bare (110) face of molybdenum, reaction Al(iBu)3 → C12H26Al* + H* (by C-H scission; Al(iBu)3 = triisobutylaluminium), cell footprint 1.54 nm², gas pressure set to 10 Pa
functional: transition-state theory on optB88-vdW//r2SCAN+rVV10
remark: r2SCAN+rVV10 missed its lab check on sticking probabilities; a lower path may exist; assumes that the H is carried off; with estimated vibrations
log10 of the net turnover frequency in s⁻¹ at 150 °C, neglecting competing reactions: 4.3
log10 of the net turnover frequency in s⁻¹ at 250 °C, neglecting competing reactions: 4.2
log10 of the net turnover frequency in s⁻¹ at 350 °C, neglecting competing reactions: 4.2
log10 of the net turnover frequency in s⁻¹ at 450 °C, neglecting competing reactions: 4.1

3C-SiC (F-43m), O on C's site, charge +1, 1 unpaired electron, no free-carrier scattering, 1e20 defects/cm³
functional: PBEsol (partly with r2SCAN force constants) + T-matrix and Boltzmann transport
remark: the same calculation in r2SCAN missed its lab check on dopants that give free carriers; the defect's scattering is probably a little low; leaves out scattering by the defect's spin or reorientation
phonon heat conductivity at a temperature of 200 K: 382 W/m-K
phonon heat conductivity at a temperature of 400 K: 197 W/m-K
phonon heat conductivity at a temperature of 600 K: 135 W/m-K